Within r2SCAN+rVV10, the (10$\bar{1}$0) surface plane of Sr$_2$CaBi$_2$ (P$\bar{3}$m1) (terminated by half a layer of Ca over SrBi) is found to have an onset of empty surface states below the bulk CB edge of 0.21 eV and a half the trace of the surface stress tensor (tensile positive) of 0.4 N/m.
Within DFT (r2SCAN), the (11$\bar{2}$0) surface plane of MgCN$_2$ (R$\bar{3}$m) (terminated by MgCN$_2$ over MgCN$_2$) is found to have an onset of empty surface states below the bulk CB edge of 0.20 eV and a half the trace of the surface stress tensor (tensile positive) of 0.2 N/m.
Within DFT (r2SCAN), the (11$\bar{1}$) surface plane of α-GdB$_3$O$_6$ (terminated by B (out of BO) over half a layer of O, B, O (out of BO) and O) is found to have an onset of empty surface states below the bulk CB edge of 0.51 eV and a half the trace of the surface stress tensor (tensile positive) of 0.6 N/m.
Within r2SCAN+U, the (101) surface plane of melilite Sr$_2$CoSi$_2$O$_7$ (terminated by O (out of 3 O) over Sr, 2 O (out of 3 O) and Si) is found to have an onset of empty surface states below the bulk CB edge of 0.60 eV and a half the trace of the surface stress tensor (tensile positive) of 0.1 N/m.
Within DFT (r2SCAN), the (010) surface plane of ferroselite (FeSe$_2$) (terminated by Se over Fe) is found to have an onset of empty surface states below the bulk CB edge of 0.63 eV and a half the trace of the surface stress tensor (tensile positive) of 0.6 N/m.
Within r2SCAN+rVV10, the (10$\bar{1}$) surface plane of BiAs$_3$S$_6$ (P2$_1$/m) (terminated by As over S) is found to have an onset of empty surface states below the bulk CB edge of 0.18 eV and a half the trace of the surface stress tensor (tensile positive) of 0.4 N/m.
Within DFT (r2SCAN), the (100) surface plane of BaY$_2$O$_4$ (Pnma) (terminated by half a layer of Ba over O) is found to have an onset of empty surface states below the bulk CB edge of 1.22 eV and a half the trace of the surface stress tensor (tensile positive) of 0.5 N/m.
Within DFT (r2SCAN), the ZnB₃O₄(OH)₃ (0 1 1) surface (P2₁/c) (H (out of ZnH) termination above a half-occupied layer of H, O, Zn (out of ZnH) and BO₂H) is found to have an onset of empty surface states below the bulk CB edge of 0.62 eV and a half the trace of the surface stress tensor (tensile positive) of -0.1 N/m.
The (10$\bar{1}$0) surface plane of BiCoSeO$_6$ (P$\bar{3}$1c) (terminated by Co (out of CoSe) over half a layer of O, half a layer of O, Se (out of CoSe) and Bi$_2$O$_4$) was studied in r2SCAN+U, where its onset of empty surface states below the bulk CB edge equals 0.38 eV and its half the trace of the surface stress tensor (tensile positive) equals 0.9 N/m.
Within r2SCAN+rVV10, the (001) surface plane of CHKN$_2$ (P2$_1$2$_1$2$_1$) (terminated by H (out of CNH) over N, KC, N, K, N, CN (out of CNH) and H) is found to have an onset of empty surface states below the bulk CB edge of 0.28 eV and a half the trace of the surface stress tensor (tensile positive) of 0.2 N/m.
Within r2SCAN+rVV10, the (100) surface plane of SnS$_2$O$_6$F$_2$ (P2$_1$/c) (terminated by O (out of SnO) over Sn (out of SnO) and O) is found to have an onset of empty surface states below the bulk CB edge of 0.12 eV and a half the trace of the surface stress tensor (tensile positive) of 0.3 N/m.
Within DFT (r2SCAN), the (110) surface plane of LiSr$_4$Si$_4$N$_8$F (P4nc) (terminated by half a layer of N over Si) is found to have an onset of empty surface states below the bulk CB edge of 0.45 eV and a half the trace of the surface stress tensor (tensile positive) of -0.5 N/m.
The (010) surface plane of AgMnPO$_4$ (P$\bar{1}$) (terminated by Ag over O (out of AgO), Ag (out of AgO) and PO) was studied in r2SCAN+U, where its onset of empty surface states below the bulk CB edge equals 0.12 eV and its half the trace of the surface stress tensor (tensile positive) equals 0.1 N/m.
Within DFT (r2SCAN), the (010) surface plane of Cu$_2$SiSe$_3$ (Cc) (terminated by CuSiSe$_2$ over CuSe) is found to have an onset of empty surface states below the bulk CB edge of 0.22 eV and a half the trace of the surface stress tensor (tensile positive) of 1.1 N/m.
Within DFT (r2SCAN), the (110) surface plane of Mg$_6$MnS$_8$ (Fm$\bar{3}$m) (terminated by half a layer of S over half a layer of Mg, half a layer of S and Mg$_2$MnS$_4$) is found to have an onset of empty surface states below the bulk CB edge of 0.35 eV and a half the trace of the surface stress tensor (tensile positive) of 0.5 N/m.
Within DFT (r2SCAN), the (0001) surface plane of indium beta-alumina (InAl$_{11}$O$_{17}$) (terminated by half a layer of InO over Al) is found to have an onset of empty surface states below the bulk CB edge of 0.49 eV and a half the trace of the surface stress tensor (tensile positive) of -0.8 N/m.
The (001) surface of ZnSiAsP (I212121) (ending in half a plane of As over ZnSi) was studied in DFT (r2SCAN), where its onset of empty surface states below the bulk CB edge equals 0.55 eV and its half the trace of the surface stress tensor (tensile positive) equals 1.4 N/m.
Within DFT (r2SCAN), the (100) surface plane of Mg$_2$AsN$_3$ (Cmc2$_1$) (terminated by Mg over N) is found to have an onset of empty surface states below the bulk CB edge of 0.37 eV and a half the trace of the surface stress tensor (tensile positive) of 1.2 N/m.
The (01-12) surface of BaCaAg2As2 (P-3m1) (ending in Ag over As) was studied in r2SCAN+rVV10, where its onset of empty surface states below the bulk CB edge equals 0.27 eV and its half the trace of the surface stress tensor (tensile positive) equals 0.1 N/m.
Within DFT (r2SCAN), the (01$\bar{1}$2) surface plane of Mg$_3$N$_2$ (R$\bar{3}$c) (terminated by Mg over N) is found to have an onset of empty surface states below the bulk CB edge of 0.24 eV and a half the trace of the surface stress tensor (tensile positive) of 0.6 N/m.
Within r2SCAN+U, the (110) surface plane of CrVO4-type TiPO$_4$ (terminated by P over O) is found to have an onset of empty surface states below the bulk CB edge of 1.05 eV and a half the trace of the surface stress tensor (tensile positive) of 3.2 N/m.
Within DFT (r2SCAN), the (2$\bar{2}$1) surface plane of Ca$_4$HfN$_4$ (P$\bar{1}$) (terminated by Ca$_4$HfN$_4$ over Ca$_4$HfN$_4$) is found to have an onset of empty surface states below the bulk CB edge of 0.91 eV and a half the trace of the surface stress tensor (tensile positive) of 0.2 N/m.
Within DFT (r2SCAN), the (110) surface plane of Ca$_3$VN$_3$ (Cmcm) (terminated by Ca over N and Ca) is found to have an onset of empty surface states below the bulk CB edge of 0.34 eV and a half the trace of the surface stress tensor (tensile positive) of -1.7 N/m.
The (110) surface plane of K$_2$AgBi (Cmcm) (terminated by K over Bi) was studied in r2SCAN+rVV10, where its onset of empty surface states below the bulk CB edge equals 0.17 eV and its half the trace of the surface stress tensor (tensile positive) equals 0.4 N/m.